{"formula": "CdInZr₆", "sg": "Pm3̄, No. 200", "case": "(1,1) superlattice", "xc": "LDA", "remark": "doubtful: the average over energy may be far from the value at the Fermi level itself, and can even change the other way", "DOS near EF (about ±0.4 eV) [states/eV per atom]": 0.985}